DFT results

product-side complex in the gas-phase protolytic ligand exchange SiH₃N(CH₃)₂ + H₂O₂ → SiH₃OOH + HN(CH₃)₂, 2S+1 = 1 by PW6B95-D3(BJ)//ωB97X-D3(BJ) (remark: not checked against measurements) => 298 K enthalpy referenced to the isolated reactants -71.0 kJ mol⁻¹
O at a subsurface interstitial site of the Si-terminated hexagonal-phase MoSi₂(101̄1) surface, 1.4 O/nm², most stable site at a depth of 2.15–4.3 Å by rev-vdW-DF2 (remark: this method missed its lab check on pure metals) => oxygen absorption energy from H₂O gas with release of H₂ gas (positive = endothermic) 2.16 eV, ΔE vs. O(ads) 3.22 eV
clean GaP(110) slab, etch step *GaBr + HBr(g) → *GaBr-Br + H (on 1 P), where Br is shared with Ga (HBr splitting its H-Br bond; once the site has reacted with 1 HBr), 1.25 nm² surface cell by rev-vdW-DF2//r2SCAN+rVV10 (remark: not checked against measurements; a barrierless path may exist; a higher saddle may lie on the way; the product is barely a minimum; the saddle covers only a later part of the step; the saddle covers only part of the step) => activation energy of the reverse reaction 0.02 eV
the sublimation BiF5(s) → BiF5(g), chain structure, space group I4/m, 1 formula unit per primitive cell by r2SCAN+rVV10//rev-vdW-DF2 (remark: the same calculation in rev-vdW-DF2 missed its lab check on differences between like compounds; the crystal's bond lengths may be wrong, to judge by measurements) => static sublimation energy without vibrational contributions 124.4 kJ mol⁻¹, sublimation enthalpy ΔH_sub at 298 K 119.6 kJ mol⁻¹
bare Ge(100) p(2×2) surface with tilted dimers, surface Ge atom (bonded to 3 Ge, and to N of the adsorbate; 0.6 Å below the adsorbate-free surface's top heavy atom; one of 2 alike) beside intact adsorbed Hf(NMe2)4, surface coverage 0.78 nm⁻² by r2SCAN+rVV10 => lower end of the Ge–Ge bond-length range 2.45 angstrom, longest Ge-Ge bond distance 2.53 angstrom, germanium–nitrogen bond distance to the adsorbate 2.02 angstrom
non-crystalline Ga-Zn oxide of metal composition Ga:Zn = 2:1, Ga atom (bonded to 4 O; 3.68 Å from the defect) at an O vacancy (charge 0; the missing O was bonded to 2 Ga and 1 Zn; nearest metals Ga at 1.5 Å, Ga at 1.6 Å, Zn at 2.4 Å, Zn at 3.1 Å and Ga at 3.2 Å) by r2SCAN (remark: such values missed their lab check; a learned potential made the glass) => ⁷¹Ga C_Q -15.1 MHz, asymmetry parameter η of the electric field gradient tensor 0.12
step CH₃CH(CH₃)OH* → CH₃C(CH₃)OH* + H* on COD-precovered Ru(0001) (1.3 COD/nm²), 1.59 nm² cell, cod: 1,5-cyclooctadiene by rev-vdW-DF2 => C-H bond length in the transition state (breaking bond) 1.47 angstrom, imaginary frequency of the transition state (magnitude, rigid slab) 825 cm⁻¹, net atomic Bader charges summed over the adsorbate in the transition state -0.15 e, ZPE(TS) − ZPE(reactant state) -0.17 eV
bare Cu(100), O atom (bonded to 2 H, and to Cu of the surface) of intact adsorbed H2O, coverage 0.99 per nm² by PBEsol ΔSCF on r2SCAN+rVV10 geometries (remark: not checked against measurements) => shift in O 1s core ionisation energy (binding energy plus adsorbate-free surface work function) relative to oxygen attached to 2 H in H₂O gas -1.98 eV
α-cristobalite SiO2(101) with 4.9 single silanols per nm², band of the Si-O stretch of OH bonded to Si (2 modes per cell) at the reacting site after the step Ge-O-H* + Hf(NMe2)4 → Ge-O-Hf(NMe2)3* + HNMe2 (earlier: GeCl4 binds at O-H and loses Cl as HCl, then H2O replaces the grafted group's Cl with OH, releasing HCl (three times)), 1.6 nm² cell by rev-vdW-DF2 (remark: the product may have lower forms) => mean internuclear distance r of the bonds taking part in the stretch 1.632 angstrom
α-Al2O3 (space group R-3c), N on O's site next to Y on Al's site, in its lowest form at each charge by r2SCAN (remark: the pair may not be bound; not checked against measurements) => acceptor level (0/-1) above Ev 2.56 eV, shift per unit pressure of the (0/-1) defect level measured from the valence band edge, ET − EV 7 meV/GPa, pressure coefficient of EC − ε(0/-1) 43 meV/GPa
cubic Sc2O3 (space group Ia-3), Zr on Sc's site next to a vacancy of O, in its lowest form at each charge by DD-r2SCAN (remark: not checked against measurements) => relaxation volume for q = -1, EF at the VBM 4.0 Å^3, relaxation volume of the defect with charge -1, electron chemical potential at the CBM 2.6 Å^3, min. slope of formation energy vs. (001) biaxial tensile strain across orientational variants of the defect, q = -1, EF = VBM -75 meV/%, largest (most positive) strain derivative of the formation energy among defect orientations, (001) biaxial tension, charge state -1, Fermi level at the valence band maximum -16 meV/%, lowest slope of formation energy vs. tensile strain among defect orientations, uniaxial stress along [110], charge -1, Fermi level at the valence band maximum -42 meV/%, formation energy change per unit tensile strain under [110] uniaxial stress, highest value over orientations, q = -1, EF at the valence band maximum -7 meV/%
gas-phase protolysis Ru(Me-amd)2(CO)2 + CH3CH(CH3)OH → Ru(CH3CH(CH3)O)(Me-amd)(CO)2 + HMe-amd, HMe-amd: N,N'-dimethylacetamidine, Me-amd: N,N'-dimethylacetamidinate by transition-state theory with Eckart tunneling on r2SCAN-D4//ωB97X-D3(BJ) (remark: the same calculation in ωB97M-V missed its lab check on rates) => log10 of the high-pressure-limit rate constant (cm³ molecule⁻¹ s⁻¹) at 100 °C -21.7, log10 of the high-pressure-limit rate constant (cm³ molecule⁻¹ s⁻¹) at 200 °C -19.2, log10 of the high-pressure-limit rate constant (cm³ molecule⁻¹ s⁻¹) at 300 °C -18.5, log10 of the high-pressure-limit rate constant (cm³ molecule⁻¹ s⁻¹) at 400 °C -18.2
single W adatom on one pseudomorphic layer of Ru grown on Mo(110) by r2SCAN+rVV10 (remark: the added element's arrangement is assumed) => shortest distance to an Ru atom at the transition state of the lowest-barrier hop 2.36 angstrom, vertical distance above the clean surface's outermost atom at the saddle of the minimum-barrier hop 1.09 angstrom, q_Bader at the saddle point of the easiest hop 0.46 e, absolute value of the Hirshfeld-projected spin moment on the adatom, easiest-hop TS 0.00 μ_B
monoclinic HfO₂, substitutional W on the Hf site next to substitutional Zr on the Hf site, in the q = +2 charge state by r2SCAN (remark: such values missed their lab check, which had only other elements) => initial-state Hf 4f core-level shift ΔEB with respect to the perfect crystal for the atom at 4.1 Å from the defect centre 0.31 eV, initial-state Hf 4f core-level shift ΔEB with respect to the perfect crystal for the atom at 4.5 Å from the defect centre 0.48 eV, initial-state Hf 4f core-level shift ΔEB with respect to the perfect crystal for the atom at 4.7 Å from the defect centre 0.52 eV
amorphous HfO₂/amorphous In₂O₃ heterostructure, O atom (bonded to 1 H at 0.97 Å and 3 In at 2.11 to 2.35 Å; bonded to the added H; 2.3 Å into the amorphous In2O3 from the interface) at an O vacancy with added NH (charge +5; spin moment 1 μB; 1.3 Å into the amorphous In2O3 from the interface) in a stack by PBEsol ΔSCF on HSE06 geometries (remark: atoms' shifts narrowly missed their lab check; one small model of the interface; includes a wider rearrangement of the stack; atoms move off their sites; the passivant doesn't stay bonded at the defect) => contribution of initial-state effects to the oxygen 1s XPS shift compared with the same atom without the defect 1.44 eV, final-state relaxation contribution to the O 1s BE shift vs. the same atom with no defect 0.75 eV
bare β-Ga2O3(010), N atom (in C2H6N; bonded to 2 C, and to Ga of the surface) of reacted SiH(NMe2)3 (split into C4H12N2Si (on Ga and O), H (on Ga) and C2H6N (on Ga)), coverage 0.73 per nm² by r2SCAN ΔSCF on r2SCAN+rVV10 geometries (remark: not checked against measurements; the surface is metastable, as it has a lower form; other products may be lower) => N 1s CLS (ref.: N bonded to 2 C and Si in SiH(NMe2)3 gas) -0.15 eV, N 1s core-level shift in the initial-state approximation, referenced to N bonded to 2 C and Si in gaseous HSi(NMe2)3 1.41 eV, ΔEFS, final-state part of the N 1s CLS referenced to N bound to 2 C and Si in gaseous HSi(NMe2)3 -1.56 eV
surface step Ni(PF₃)₄(ads) → Ni(PF₃)₃(ads) + PF₃(ads) on Al/Ni-terminated NiAl(110) with a preadsorbed H coverage of 11.0 nm⁻², surface cell area 1.64 nm² by harmonic transition-state theory on RPBE//rev-vdW-DF2 (remark: may be too fast, as any rise to the separated fragments isn't counted; the reactant is unbound in this method, so this means little) => log10(kf/s⁻¹) at 200 °C 0.3, log10(kf/s⁻¹) at 300 °C 2.7, log10(kf/s⁻¹) at 400 °C 4.4
(2×1) Si(100) with one hydrogen atom chemisorbed on each atom of the surface dimers, etch step Br2(g) → Br (on a further Si and a further Si) + Br (on a further Si), with the surface's Si-Si parted (the first reaction of Br2 near the Si-Si back bond of (*Si)2SiBr2; once the site has reacted with 1 HBr), 1.18 nm² surface cell by r2SCAN+rVV10 (remark: this method missed its lab check on barriers; a lower path may exist; another bond may react more easily) => activation energy Ea with respect to the adsorbed reactant state 0.45 eV, relative TS energy (separated reactants = 0) 0.07 eV, reverse barrier height 0.67 eV, overall activation barrier ΔE‡ (largest uphill difference between any state and a subsequent one) 0.45 eV
w-AlN, substitutional Hf on the Al site next to substitutional O on the N site, in the q = -2 charge state by r2SCAN (remark: such values missed their lab check, which had only other elements) => initial-state Al 2p core-level shift ΔEB with respect to the perfect crystal for the atom at 4.7 Å from the defect centre -1.20 eV
non-crystalline In–Ga–Zn oxide with [In]:[Ga]:[Zn] = 1:4:1, O atom (bonded to 1 In and 2 Ga; 2.66 Å from the defect) at an O vacancy (charge +2; the missing O was bonded to 1 In, 1 Ga and 1 Zn; nearest metals Ga at 2.4 Å, Zn at 2.6 Å, In at 2.6 Å, Ga at 2.8 Å and Ga at 2.9 Å) by r2SCAN (remark: not checked against measurements; a learned potential made the glass; without the cell's charged background, about 0.2 eV higher per unit of positive charge; with the core hole its sign may differ) => O 1s binding energy shift without final-state effects, relative to the O average in the defect-free film 0.14 eV, initial-state contribution to the O 1s binding energy shift, referenced to the same atom with no defect present 0.45 eV
wurtzite GaN (space group P6₃mc), substitutional Al on the Ga site next to substitutional Li on the Ga site, charge 0, spin 1, about C1 symmetry, nucleus: Ga with 4 N at 1.92 to 1.94 Å, 1.94 Å from the atom with the most spin by HSE06 (remark: the isotropic part lacks core polarization) => ⁶⁹Ga isotropic hyperfine coupling -52.5 MHz, ⁶⁹Ga anisotropic hyperfine parameter b (A∥ = a + 2b) 0.70 MHz
surface-fluorinated monoclinic ZrO₂(1̄11) (F coverage: 18.0 atoms/nm²), reaction Zr(acnac)* + F* + Hacnac(g) → Zr(acnac)2* + HF(g) (acnac = 4-iminopent-2-en-2-olate) at a top Zr atom (originally bonded to 6 F; already out on the surface, 6.4 Å from its lattice site), reconstructed surface, 1.33 nm² cell by rev-vdW-DF2//r2SCAN+rVV10 (remark: not checked against measurements; includes a rearrangement of the surface; the surface has many rebuilt forms, and lower ones may exist; the surface is metastable, as it has a lower form) => ligand uptake energy (negative = exothermic) -0.48 eV
zinc-blende ZnS(110), with one H2S for each top Zn, a third of them split into SH and H, band of the bend of SH bonded to three Zn (the higher in wavenumber of 2 such; one mode per cell) at the reacting site before the step S-H* + HfCl4 → S-HfCl3* + HCl, 1.2 nm² cell by r2SCAN+rVV10 => harmonic frequency ω 603 cm⁻¹, harmonic frequency with H replaced by D 437 cm⁻¹
orthorhombic TiSi₂ (space group Fddd), Be diffusing by the vacancy mechanism, substitutional on the Si site, paired with V_Si, lattice parameters a < b < c by r2SCAN (remark: not checked against measurements) => binding energy of the solute–vacancy pair (positive values mean binding) 0.05 eV